Simulation summary

r2SCAN+rVV10//rev-vdW-DF2 predicts that the reaction CHCHCCHO* → CHCHCCO* + H* on Rh(100) (remark: not checked against measurements) has a ΔE$_{r}$ (each adsorbed species calculated separately) of 0.26 eV.